Calculated properties

compound, symmetry, system, functional, remark, surface energy σ [J m⁻²]
RhFe₄Zr₅, P4/mmm, "(101) surface, 9.3 Å film", HSE06 hybrid DFT, doubtful: it includes the strain energy of another functional's geometry, 1.81